Calculated properties

We ran HSE06 on the (010) surface of AgAu3Sn in C2/c (14.8 Å film) (remark: doubtful: it includes the strain energy of another functional's geometry) and found that its surface energy σ is 0.88 J m⁻².